rhombohedral NiIrTe₆ (space group R3̄); DFT (r2SCAN); occupation n_5p per Te atom: 4.1; Te 5p-band center vs. EF (occupied states): -3.52 eV